## tetragonal cadmium diphosphide, $\mathrm{Mg_{P}}$
r2SCAN, against HSE06's band edges results
defect's donor level, below the conduction-band bottom: 1.17 eV
defect's acceptor level, above the valence-band top: 1.31 eV
defect's deepest level, from the nearer band edge: 0.97 eV
peak of the defect's emission: 0.94 eV
defect's classical barrier to capture: 0.96 eV